Q: What does hybrid DFT (HSE06) give for La on Al's site in YAG (Y3Al5O12) [Ia-3d] (on the 16a site with 6 O neighbours at a mean 1.92 Å) (remark: a charge may not be stable)?
A: The photoluminescence linewidth at 300 K for recombination of a conduction-band electron with the defect in charge state +1 is 0.80 eV.